r²SCAN with semicore states run on low-density a-InGaZnO4 model with ρ = 4.75 g·cm⁻³, Zn atom (bonded to 4 O at 1.90 to 2.07 Å), sample 5, generated by quenching, no defect introduced (remark: such values missed their lab check; a learned potential made the glass) finished: quadrupole coupling C_Q of ⁶⁷Zn = -23.0 MHz